First-principles data

Crystal & Space group & System & Theory & Theoretical energy band gap [eV] & experiment \\
\hline
tetragonal MgSe & No. 136 & at 3 gigapascals & MS2 & 3.54 & MgSe (zincblende, F-43m) at ambient pressure: band gap 4.0 eV \\